DFT results

Calculations on a shorted capacitor of tetragonal (P4mm) PbTiO3 (001) on SrO-ended SrRuO3(001) and under Ir(001) (17 cation planes thick, ending in TiO2, cubic perovskite SrRuO3 and fcc Ir strained to fit the film, abrupt single-domain model, polarized away from the top interface, reached by spontaneous reversal from the opposite polarity) with PBEsol on r2SCAN+rVV10 geometries (remark: not checked against measurements; carriers spilled into the film in r2SCAN+rVV10, so barriers and fields reflect a pinned band edge, not the interface) yield an Ez in the film (+z along the out-of-plane polarization) of -1.9 MV/cm. With TASK on r2SCAN+rVV10 geometries, we obtain for the Pt(001)/P4mm-BaTiO3(001)/Pt(001) junction in short circuit (25-cation-plane film with BaO termination, fcc Pt electrodes coherently strained to the film, sharp interfaces, single domain) (remark: not checked against measurements) an Ez in the film (+z along the out-of-plane polarization) of 1.1 MV/cm. With r2SCAN+rVV10, we obtain for (0001)-oriented wurtzite Al0.67Sc0.33N between shorted (111)-oriented platinum electrodes (8-cation-plane film, zigzag-chain ordered alloy, fcc Pt electrodes strained in-plane to match the film, sharp interfaces, single domain, Ta monolayer in place of the interfacial Pt plane of the top electrode, P directed away from the top interface) (remark: not checked against measurements; an electrode reconstructed) an Ez in the film (+z along the out-of-plane polarization) of 8.4 MV/cm. Calculations on (001)-oriented polar orthorhombic HfO2 (space group Pca2_1) between short-circuited titanium-terminated TiN(111) electrodes (8 cation planes thick, rock-salt TiN strained to fit the film, abrupt single-domain model, polarization counted from cubic fluorite, with 1/2 O removed for each outermost cation at its top interface, polarized toward the top interface) with RPBE on r2SCAN+rVV10 geometries (remark: not checked against measurements) yield an Ez in the film (+z along the out-of-plane polarization) of -3.4 MV/cm. Calculations on the short-circuited Ag(111)/Pca2_1-ZrO2(001)/Ag(111) heterostructure (MFM stack with abrupt interfaces, single-domain FE of 8 cation layers, FCC silver strained to the FE lattice, P counted from nonpolar cubic fluorite) with TASK on r2SCAN+rVV10 geometries (remark: not checked against measurements; the electrode is strained by up to 5.3%) yield an Ez in the film (+z along the out-of-plane polarization) of 0.2 MV/cm. Calculations on ferroelectric orthorhombic (Pca2_1) Hf0.5Zr0.5O2(001) sandwiched between RuAl(110) electrodes under short-circuit conditions (8 cation planes thick, ordered alloy, CsCl-type RuAl strained to the film, abrupt single-domain model, polarization referenced to cubic fluorite, 1/2 F added per outermost cation at the top interface, P pointing toward the top interface) with LDA on r2SCAN+rVV10 geometries (remark: not checked against measurements) yield an Ez in the film (+z along the out-of-plane polarization) of 2.6 MV/cm. Calculations on a short-circuited Rh(111)/Hf0.5Zr0.5O2(111)/Rh(111) capacitor with the film in the ferroelectric Pca2_1 phase (6 cation planes thick, ordered alloy, fcc Rh strained to fit the film, abrupt single-domain model, polarization counted from cubic fluorite, with 1 O removed for each outermost cation at its top interface, polarized away from the top interface) with r2SCAN+rVV10 (remark: not checked against measurements) yield an Ez in the film (+z along the out-of-plane polarization) of 3.1 MV/cm. Calculations on the short-circuited Ru(0001)/Pca2_1-Hf0.5Zr0.5O2(111)/Ru(0001) heterostructure (6 cation planes thick, ordered alloy, hcp Ru strained to fit the film, abrupt single-domain model, polarization relative to cubic fluorite, Al replacing the metal in the top electrode's first plane, P pointing toward the top interface) with r2SCAN+rVV10 (remark: not checked against measurements) yield an Ez in the film (+z along the out-of-plane polarization) of -2.2 MV/cm.